{"compound": "N dopant at the O site of amorphous Ga-Zn-O with cation ratio Ga:Zn = 5:1", "system": "mean over 7 sites, the replaced O being surrounded by 3 Ga", "method": "HSE06", "remark": "a learned potential made the glass; not checked against measurements, and a related check on crystals missed; the sites that gave a value needn't be typical", "energy of the oxygen vacancy filling reaction with half a molecule of N2 (defect charge +2 unfilled and -1 filled, Fermi level at the conduction band minimum, negative if favoured) [eV]": -2.17}